Calculated properties

O vacancy in amorphous SiO$_{2}$ stack with TiN(001) electrodes and 1.7 extra O per nm², 2-fold Si-coordinated site in a-SiO$_{2}$, 6.2 Å from the electrode's outermost plane at interface 2, 8.6×10¹³ cm⁻² by r²SCAN (remark: one site in one model; not checked against measurements) => formation energy at the electrode's Fermi level (against O2 molecules) 5.72 eV, scavenging energy to move this site's O into the electrode (negative if favourable) (on an inner site of the electrode's N, which is pushed towards the interface or into it) 3.84 eV, scavenging energy to move this site's O into the electrode (negative if favourable) (in a vacancy of N that the electrode already has) 1.02 eV, energy to move this site's O to the nearer interface (negative if favourable) 1.43 eV
tetragonal BaTiO3 (P4mm), Cu on Ti's site by HSE (remark: the perfect host is probably unstable at 0 K) => distance from the Cu atom to its nearest neighbour, O (charge +1) 1.91 Å, displacement of the Cu atom from the lattice site (charge +1) 0.46 Å
reaction Sn(CH$_{3}$)$_{4}$(g) + SiH$_{3}$N(CH$_{3}$)$_{2}$(g) → Sn(N(CH$_{3}$)$_{2}$)(CH$_{3}$)$_{3}$(g) + SiH$_{3}$CH$_{3}$(g) (ligand exchange) by transition-state theory with Eckart tunneling on ωB97M-V//ωB97X-D3(BJ) (remark: not checked against measurements) => log10 of the reaction probability per collision (100 °C, high-pressure limit) -29.8, log10 of the reaction probability per collision (200 °C, high-pressure limit) -24.9, log10 of the reaction probability per collision (300 °C, high-pressure limit) -21.7, log10 of the reaction probability per collision (400 °C, high-pressure limit) -19.5
AlN with dual cation substitution by In (16.7%) and La (16.7%) in the layered-hexagonal (h-BN-type) phase, layers held planar, stress-free, Al$_{32}$In$_{8}$La$_{8}$N$_{48}$ SQS supercell, one configuration by HSE06 on r2SCAN+rVV10 geometries (remark: not checked against measurements) => highest filled level relative to the wurtzite phase's (aligned at the anions) 0.26 eV, lowest empty level relative to the wurtzite phase's (aligned at the anions) -0.10 eV
bare (001) surface of C54-TiSi$_{2}$, O atom (bonded to Si and Ti of the surface) of reacted SO2 (split into 2 × O (on Si and Ti) and S (on Si and Ti)), surface coverage 0.64 nm⁻² by r2SCAN ΔSCF on r2SCAN+rVV10 geometries (remark: its lab check passed, but had no case like this; the thin slab distorts; the surface is metastable, as it has a lower form; other products may be lower) => core-level O 1s binding energy (from the Fermi level, calibrated to one measured line) 529.90 eV
interstitially incorporated Zr in amorphous Pd$_{80}$Si$_{20}$, relaxed from the largest voids, site-averaged by RPBE on r2SCAN geometries (remark: the same calculation in r2SCAN missed its lab check; a learned potential made the glass; other atoms move most in some hops; single hops understate the barrier to diffusion) => barrier of the easiest single hop 0.79 eV
amorphous indium zinc oxide with an atomic In:Zn ratio of 1:3, In atom (bonded to 5 O; 2.83 Å from the defect) at interstitial H (charge +1; as a hydroxyl; nearest metals Zn at 2.3 Å, In at 2.5 Å, In at 2.5 Å, In at 2.7 Å and In at 2.8 Å) by r²SCAN (remark: such values missed their lab check, which had only other elements; a learned potential made the glass) => quadrupole coupling C_Q of ¹¹⁵In 69 MHz, field-gradient asymmetry η 0.88
intermediate of the gas-phase oxidative addition Ir(Me-amd)(CO) + CH4 → IrH(Me-amd)(CH3)(CO), singlet, with both the old and the new bonds; Me-amd: N,N'-dimethylacetamidinate by ωB97X-D3(BJ) => C-H distance (bond that the reaction breaks) 1.17 Å, C-H Mayer bond order (bond that the reaction breaks) 0.76, Ir-C distance (bond that the reaction forms) 2.38 Å, Ir-C Mayer bond order (bond that the reaction forms) 0.29, Ir-H distance (bond that the reaction forms) 1.79 Å, Ir-H Mayer bond order (bond that the reaction forms) 0.30
amorphous In-Ga-Zn oxide (In:Ga:Zn = 1:2:1), Zn atom (bonded to 4 O; to 5 O without the defect; 3.66 Å from the defect) at an O vacancy holding one H (charge -1; as H on metal; the missing O was bonded to 1 In and 2 Ga; nearest metals Ga at 1.9 Å, Ga at 1.9 Å, Zn at 3.0 Å, Ga at 3.1 Å and Ga at 3.2 Å) by r²SCAN (remark: not checked against measurements; a learned potential made the glass; it may ionize in a larger cell; metals trap two of the electrons, and in HSE06 such forms are almost never as stable as charge +1; includes a lasting rearrangement of the glass; without the cell's charged background, about 0.2 eV higher per unit of positive charge; with the core hole its sign may differ) => initial-state Zn 1s binding-energy shift (relative to its element's mean in the defect-free film) -0.01 eV, initial-state Zn 1s binding-energy shift (relative to the same atom without the defect) 0.29 eV
reaction Si3H8* → SiH3SiH2* + SiH3* on Ni/Si-terminated NiSi(111) precovered with 1.9 dmap per nm², 1.54 nm² cell, dmap: 1-dimethylamino-2-propoxide by rev-vdW-DF2 (remark: not checked against measurements; an adsorbed state may be short-lived; it may split as it lands; the layer has a lower arrangement that the search missed) => reaction energy (each species adsorbed separately) -1.20 eV
heavily doped GaP (F-43m) with 1.56% substitution of Ga by Be ([Be] = 3.9×10²⁰ cm⁻³), periodically doped with neutral impurities, r2SCAN cell parameters from before doping, excluding SOC by r²SCAN (remark: the same calculation in HSE06 missed its lab check) => calculated change in the band gap (undoped host with as many holes in jellium) 0.012 eV, optical effective mass (undoped host with as many holes in jellium) 0.441 m_e, unscreened plasma energy (undoped host with as many holes in jellium) 1.10 eV
monoclinic HfO2(001) between TaN(001) electrodes, Ta atom (bonded to 5 N at 2.08 to 2.75 Å and 1 Cl at 2.48 Å; bonded to the added Cl; in the electrode's outer plane) at Cl on O's site (2.2 Å into the monoclinic HfO2(001) from the electrode's outer plane) in a stack by PBEsol ΔSCF on r2SCAN geometries (remark: atoms' shifts narrowly missed their lab check; one small model of the interface; the stack has a lower, rebuilt form) => core-level Ta 4f binding-energy shift (relative to the same atom without the defect) -0.12 eV, initial-state part of the Ta 4f shift (relative to the same atom without the defect) -0.12 eV, final-state (screening) part of the Ta 4f shift (relative to the same atom without the defect) 0.00 eV
HfO2 (Pca21), Si on Hf's site next to a vacancy of O, charge +1, spin 1/2, on the O site with 4 Hf at a mean 2.18 Å, about C1 symmetry, nucleus: O with 4 Hf at 2.12 to 2.32 Å, 4.11 Å from the atom with the most spin by r2SCAN on HSE06 geometries (remark: the electron may be partly the host's own) => net spin on the atom (in its Voronoi cell) 0.046 electrons
bare Mo(110), band of the in-plane vibration of H bonded to three Mo (mixed with the bend of CH bonded to two C and Mo; the higher in wavenumber of 2 such; one mode per cell) at the reacting site after the step C5H5* → C5H4* + H* (earlier: Cp is adsorbed alone), 1.1 nm² cell by rev-vdW-DF2 (remark: such values missed their lab check in r2SCAN+rVV10; the product may have lower forms) => harmonic wavenumber 831 cm-1
cubic gallium phosphide, interstitial argon by DD-RSH-CAM (remark: the carriers may be the host's own; a lower state may be missing; this method missed its lab check) => transition level above valence band (+2/0) 0.74 eV, transition level below conduction band (+2/0) 1.57 eV
gaseous tBuOH, name: tert-butanol by binary-encounter-Bethe (BEB) theory on G0W0 levels//ωB97X-D3(BJ) (remark: not checked against measurements) => total electron-impact ionization cross section at 12 eV 0.139 Å², total electron-impact ionization cross section at 15 eV 1.16 Å², total electron-impact ionization cross section at 20 eV 4.10 Å², total electron-impact ionization cross section at 30 eV 8.62 Å², total electron-impact ionization cross section at 50 eV 12.5 Å², total electron-impact ionization cross section at 70 eV 13.4 Å²
Si$_{3}$N$_{4}$ capped with SiO$_{2}$, Si atom (bonded to 1 O at 1.62 Å and 3 N at 1.73 to 1.79 Å; bonded to the added O; 3.1 Å into the amorphous Si3N4 from the interface) at interstitial O (charge 0; 2.9 Å into the amorphous Si3N4 from the interface) in a stack by HSE06 ΔSCF (remark: atoms' shifts narrowly missed their lab check; one small model of the interface; atoms move off their sites; the frozen core made Si's shifts 12% too large in test molecules) => core-level Si 2p binding-energy shift (relative to the mean line inside the amorphous Si3N4 without the defect) 0.67 eV
amorphous ZrO$_{2}$ on an amorphous Al$_{2}$O$_{3}$ substrate, O atom (bonded to 1 Al at 1.96 Å and 2 Zr at 1.99 to 2.13 Å; 2.3 Å from the defect's centre; 0.9 Å into the amorphous ZrO2 from the interface) at an O vacancy (charge 0; 1.1 Å into the amorphous Al2O3 from the interface) in a stack by PBEsol ΔSCF on HSE06 geometries (remark: atoms' shifts narrowly missed their lab check; one small model of the interface) => core-level O 1s binding-energy shift (relative to the mean line inside the amorphous ZrO2 without the defect) -0.18 eV, initial-state part of the O 1s shift (relative to the mean line inside the amorphous ZrO2 without the defect) -0.29 eV, final-state (screening) part of the O 1s shift (relative to the mean line inside the amorphous ZrO2 without the defect) 0.11 eV
niobium carbide (Fm$\bar{3}$m), nickel diffusion via vacancies, C-site substitutional–vacancy pair, vacancy also on the C site by optB86b-vdW on r2SCAN geometries (remark: the same calculation in r2SCAN missed its lab check) => activation energy of diffusion at a fixed vacancy concentration 2.63 eV
(10$\bar{1}$4) surface of CoCl$_{2}$, ligand transfer Cl* + Al(CH3)3 → CH3* + AlCl(CH3)2, which hands CH3 to a top Co atom (originally bonded to 5 Cl), cell area 1.49 nm² by RPBE//r2SCAN+rVV10 (remark: r2SCAN+rVV10 missed its lab check on barriers; a higher saddle may lie on the way; a lower path may exist; its electronic state is in doubt) => reverse barrier (from the adsorbed products) 0.76 eV
amorphous Ga-Zn oxide (Ga:Zn = 1:1), O atom (neighbours Ga at 1.85 Å (which has 4 O), Zn at 1.92 Å (4 O), Zn at 2.04 Å (5 O)), defect-free, quenched sample 2, 1 eV broadening, energy scale calibrated to ZnO's measured peak by r2SCAN with half a core hole (remark: such values missed their lab check; a learned potential made the glass) => onset of the O K-edge absorption (where the cross-section reaches 0.25 Mb) 531.95 eV, centroid of the O K-edge absorption (over 528 to 548 eV) 538.83 eV, peak energy of the O K-edge absorption (1st of 2 peaks) 535.9 eV, peak energy of the O K-edge absorption (2nd of 2 peaks) 541.9 eV
In vacancy close to the interface between Al$_{2}$O$_{3}$ and the In-terminated InP(001) surface, site 0.2 Å inside InP from interface 1, where the upper (001) face of InP, terminated by cations, meets Al$_{2}$O$_{3}$, with 3 O and 2 P nearest neighbours by HSE (remark: one site in one model; one charge is only metastable; the defect moves or rebonds away from this site; includes a wider rearrangement of the stack; this method missed its lab check; includes rebonding) => vertical level above valence band of InP (charge 0 to +1) 0.02 eV, relaxation energy after the vertical transition (charge 0 to +1) 3.23 eV, mass-weighted displacement ΔQ between the charge states (+1/0) 30.8 amu^½ Å
rhombohedral Bi2Se3 (R-3m), Ni on Bi's site by r2SCAN+rVV10 => Bader charge of the Ni atom (defect charge -1) 0.75 e
Pca2₁ ZrO$_{2}$ with 6.25% Sn on the cation sites, in-plane cell vectors of the polar phase's (001) plane scaled by +2% biaxial strain, own orientation of lowest energy, one special quasi-random Zr$_{30}$Sn$_{2}$O$_{64}$ cell by r²SCAN (remark: not checked against measurements) => energy relative to the polar Pca21 film -12.3 meV per formula unit